Simulation summary

DFT-HSE06 run on PdTl2Cl4 in P4/mmm finished: calculated band gap = 2.26 eV
PBE+rVV10L run on Pt2ZnCdF12 in P-1, biaxial ε∥ = -4.5%, (001) plane finished: calculated band gap = 2.00 eV
DFT-HSE06 run on La2Si2O7 in Fd-3m, uniaxial [001] strain of -2.4%, laterally clamped finished: calculated band gap = 5.73 eV
PW91 run on CuAu-ordered AlGaAs2, uniaxial [001] strain of +2%, laterally clamped finished: calculated band gap = 1.03 eV
HSE06+D3(BJ) run on GeSSe in Pc finished: calculated band gap = 2.75 eV
DFT (LDA) run on Ta2O5 in Cmmm, biaxial ε∥ = -1.6%, (001) plane finished: calculated band gap = 2.10 eV; vs measured: unstrained Ta2O5 (phase not stated): band gap 3.9 eV
rSCAN run on WTi in R-3m finished: calculated band gap = 0.00 eV
DFT-HSE06 run on SnScSbS4, 2D form finished: calculated band gap = 1.25 eV
B3LYP run on LiNaClI in R3m, under 2 GPa pressure finished: calculated band gap = 4.80 eV
GW (G0W0 from PBE) run on ZrHfO4 in P-4m2 finished: calculated band gap = 5.84 eV
DFT-PBE run on InScSi2O7 in C2, shear strain of +0.75% between the [010] and [001] directions finished: calculated band gap = 3.65 eV
DFT (LDA) run on Ga2CS in P3m1, constrained to the Al2CS lattice finished: calculated band gap = 0.98 eV